| Formula | Space group | Case | Theory | Result | measured |
|---|---|---|---|---|---|
| Au2Sn3In | P-6m2 | - | DFT (PBEsol) | lowest q = 0 optical phonon frequency ν_opt (minus sign if imaginary) 19.20 1/cm | - |
| tetragonal intermetallic Nb2MoPd | P4/mmm | - | PET-MAD-S 1.6 (machine-learned potential) | lowest q = 0 optical phonon frequency ν_opt (minus sign if imaginary) 119.2 1/cm | - |
| chalcopyrite TlAgSe2 | - | - | r2SCAN meta-GGA | lowest q = 0 optical phonon frequency ν_opt (minus sign if imaginary) 23.90 1/cm | - |
| hexagonal CeSH | P6_3/mmc | on the lattice of CeSeH | MACE-MPA-0 (machine-learned potential) | lowest q = 0 optical phonon frequency ν_opt (minus sign if imaginary) 78.27 1/cm | - |
| chalcopyrite SnZnN2 | - | at 5 GPa | DFT (PBEsol) | lowest q = 0 optical phonon frequency ν_opt (minus sign if imaginary) 135.0 1/cm | - |
| CaGe | Cmcm | - | DFT-LDA | lowest q = 0 optical phonon frequency ν_opt (minus sign if imaginary) 92.70 1/cm | - |
| monoclinic Zn3HgSe2Te2 | Pm | - | DFT (PBEsol) | lowest q = 0 optical phonon frequency ν_opt (minus sign if imaginary) 26.03 1/cm | - |
| hexagonal BaBr2 | P-62m | +3% uniaxial strain along [1-100], other dimensions held | r2SCAN meta-GGA | lowest q = 0 optical phonon frequency ν_opt (minus sign if imaginary) 33.87 1/cm; mean clamped-ion dielectric constant 3.393; direction-averaged n(0) 1.842 | unstrained BaBr2 (Pnma): refractive index 1.793 (at 589 nm) |
| ZrTaTiSi6 | P2 | - | PET-OMAD-S (machine-learned potential) | lowest q = 0 optical phonon frequency ν_opt (minus sign if imaginary) 108.7 1/cm | - |
| KAlSeTe | I212121 | +3.6% uniaxial strain along [010], other dimensions held | r2SCAN meta-GGA | lowest q = 0 optical phonon frequency ν_opt (minus sign if imaginary) 41.54 1/cm; mean clamped-ion dielectric constant 4.605; direction-averaged n(0) 2.146 | - |
| tetragonal intermetallic BaAu2InSn | I-4m2 | - | PET-MAD-S 1.6 (machine-learned potential) | lowest q = 0 optical phonon frequency ν_opt (minus sign if imaginary) 47.68 1/cm | - |
| monoclinic cesium calcium cadmium sulfide Cs2CaCd2S4 | C2/m | - | r2SCAN meta-GGA | lowest q = 0 optical phonon frequency ν_opt (minus sign if imaginary) 40.86 1/cm; mean clamped-ion dielectric constant 4.252; direction-averaged n(0) 2.062 | - |
| tetragonal ZrScSi2As2 | P4mm | - | DFT-LDA | lowest q = 0 optical phonon frequency ν_opt (minus sign if imaginary) 85.06 1/cm | - |
| hexagonal zinc telluride ZnTe | P6_3mc | at 1 GPa | CHGNet 0.3.0+D3(BJ) (machine-learned potential) | lowest q = 0 optical phonon frequency ν_opt (minus sign if imaginary) 14.70 1/cm | - |
| orthorhombic intermetallic Fe2Pt | Cmmm | - | DFT (PBEsol) | lowest q = 0 optical phonon frequency ν_opt (minus sign if imaginary) 100.1 1/cm | - |
| tetragonal Al2At3 | I4_1/amd | - | r2SCAN meta-GGA | lowest q = 0 optical phonon frequency ν_opt (minus sign if imaginary) -78.35 1/cm | - |